First-principles data

Formula; Symmetry; Case; Method; Remark; Result
amorphous O66.67Ti33.33; -; Pd incorporated on the Ti site (Pd(Ti)), averaged over sites; HSE06 hybrid DFT; "this method missed its lab check; a learned potential made the glass"; "vertical level above valence band (charge -1 to 0) 0.77 eV; vertical level below conduction band (charge -1 to 0) 3.47 eV"
hexagonal Rb3Na2AuP2; #194; -; r2SCAN+rVV10; -; "field gradient Vzz (Au) -67.8 ×10²¹ V/m²; field gradient's asymmetry (Au) 0.00"
hexagonal EuPd2Al3; #191; -; r2SCAN+U; -; "Curie temperature 42 K; mean field temperature 50 K; Curie Weiss temperature 47 K; magnon bandwidth 6.7 meV; spin wave stiffness 31 meV Å²; exchange stiffness 0.82 pJ/m"
triclinic MnOF2; #2; -; r2SCAN+U+rVV10 shifted to the HSE06 gap; -; "onset of direct absorption at 1 per μm 3.72 eV; theoretical onset above band gap 0.02 eV; onset of direct absorption at 10 per μm 4.81 eV; direct absorption at 589 nm 0.00 per μm; efficiency of an ideal solar cell 0.5 μm thick by direct absorption 0.4 %"
orthorhombic Hf2IrSi2; #71; -; r2SCAN meta-GGA; -; "field gradient Vzz (Hf) -2.85 ×10²¹ V/m²; field gradient's asymmetry (Hf) 0.44; quadrupole coupling size (Hf) 232 MHz; highest NQR line (Hf) 48.7 MHz; field gradient Vzz (Ir) 11.0 ×10²¹ V/m²; field gradient's asymmetry (Ir) 0.11"
rhombohedral Ca3N2; #167; interstitial Ca (Ca(i)), in the growth limit that most favours this defect; r2SCAN with HSE06 band edges; further charges may be stable; formation energy with Fermi level at valence band top (charge +2) -0.39 eV
orthorhombic C9H8OS; #19; -; r2SCAN+rVV10; -; "mean Bader charge (C) -0.08 e; mean Bader charge (H) 0.09 e"
monoclinic Hg2Ta2F11; #15; -; r2SCAN shifted to the HSE06 gap; -; refractive index at 589 nm 1.51